Simulation summary

PBE+D3(BJ) run on SnHgCdS4 (#82) (remark: doubtful: it includes the strain energy of another functional's geometry) finished: formation energy per atom = -0.5 eV/atom
DFT-LDA run on TiMo (C2/m), +1.5% uniaxial strain along [001] finished: mean atomic volume = 15 Å3/atom
r2SCAN meta-GGA run on ordered Hf0.25Zr0.75S2 (#121) finished: harmonic average of the effective mass of holes over crystal directions = 0.526 m₀
r2SCAN meta-GGA run on Mn2Y2O7 (#227) finished: theoretical k-mesh bandgap (can be wider than the actual bandgap, values under 0.1 eV given as 0) = 1.56 eV
DFT (PBE) run on ordered W0.5Mo0.5Co3 (#187), at 20 GPa finished: mean atomic volume = 11 Å3/atom
r2SCAN meta-GGA run on Ca3HgCu2O6 (P2/m) finished: formation energy per atom = -1.8 eV/atom
DFT (PBEsol) run on Mg2SiO4 (Fd-3m), +5.4% shear strain between [001] and [110] finished: conduction-band effective mass = 0.38 m₀
r2SCAN meta-GGA run on PtNi3Si4 (#6), -1.2% uniaxial strain along [001] finished: density of states N(E) averaged over approximately EF ± 0.2 eV = 0.257 states/eV per atom, strain energy Es = 0.979 meV/atom, stress along the uniaxial loading direction (positive for tension) = -2.103 GPa
DFT (PBEsol) run on HgCd4Se2Te3 (#44), -0.5% biaxial strain in the (100) plane finished: strain energy Es = 0.420 meV/atom, average of the two in-plane principal stresses (tension taken as positive) = -0.345 GPa
DFT (PBEsol) run on CdMgH3F (#38) finished: mean atomic volume = 11 Å3/atom
DFT-LDA run on ordered Si0.5Ge0.5O2 (#186) finished: theoretical energy gap = 3.9 eV
DFT (PBEsol) run on cubic ZrO2 (Fm-3m) finished: formation energy per atom = -3.5 eV/atom [measured: ZrO2 (monoclinic, P21/c): formation enthalpy -261.5 kcal/mol (298 K)]
DFT (PBEsol) run on InAl3O6 (Cm) finished: calculated density = 4.575 g/cm3, average nearest-neighbour interatomic distance = 1.824 Å, length of lattice vector a = 12.24 Å, b = 3.047 Å, lattice parameter c = 5.825 Å, β (conventional cell) = 103.0 degrees
PET-OMat-S (machine-learned potential) run on NbCuKN2 (#115) (remark: without LO-TO splitting) finished: highest optical phonon frequency at Γ = 437 cm-1
DFT (PBEsol) run on Hg2Zn4Se3Te3 (P3m1), +2.25% shear strain between [11-20] and [0001] finished: strain energy Es = 0.720 meV/atom, shear stress σs = 0.378 GPa
HSE06@PBE run on ordered Na0.75Li0.25S (#164), +2.4% biaxial strain in the (0001) plane finished: theoretical minimum direct band gap = 2.547 eV
DFT (PBEsol) run on wurtzite gallium(III) antimonide, +1% biaxial strain in the (0001) plane finished: strain energy Es = 1.879 meV/atom, average of the two in-plane principal stresses (tension taken as positive) = 1.106 GPa
DFT (PBEsol) run on Al3ZnTiZr3 (#6) (remark: doubtful) finished: electronic DOS g(EF) = 0.849 states/eV per atom
MS2 run on potassium tetrafluoroaurate(III) (KAuF4) (#140) (remark: doubtful: it includes the strain energy of another functional's geometry) finished: formation energy per atom = -1.8 eV/atom
r2SCAN meta-GGA run on Zr2CN (#123) finished: theoretical energy gap = 0.0 eV
PBE+D3(BJ) run on SbTaSe4 (#187), -1% biaxial strain in the (0001) plane finished: length of lattice vector a = 3.486 Å, lattice parameter c = 13.08 Å, calculated density = 7.462 g/cm3, average nearest-neighbour interatomic distance = 2.693 Å, smallest first-neighbour distance of selenium = 2.611 Å, maximum distance from Se to its first-shell neighbors = 2.775 Å
optB88-vdW run on ordered ZrS1.5Se0.5 (#164) (remark: doubtful) finished: density of states N(E) averaged over approximately EF ± 0.4 eV = 0.246 states/eV per atom
r2SCAN meta-GGA run on iron diantimonide (FeSb2) (#140) (remark: not the ground state) finished: theoretical energy gap = 0.0 eV [measured: FeSb2 (Pnnm): band gap 0.05 eV]
DFT (PBEsol) run on HfZrBa2O6 (#123) finished: conduction-band effective mass = 0.47 m₀